## zinc-blende silicon carbide, point defect P_i, charge +5, no free-carrier scattering
HSE06 (partly with r²SCAN force constants) + T-matrix and Boltzmann transport results
remark: the same calculation in r2SCAN missed its lab check on dopants that give free carriers; the defect's scattering is probably a little low; may not be converged in the phonon mesh
phonon thermal conductivity at room temperature and a defect density of 1 × 10¹⁷ cm⁻³: 540 W/m·K
κL at room temperature with 1 × 10¹⁸ defects/cm³: 528 W/m·K
lattice thermal conductivity (LTC) with 1 × 10^19 defects/cm^3 at room temperature: 452 W/m·K
κ_latt(300 K) at a defect concentration of 1×10²⁰ cm⁻³: 269 W/m·K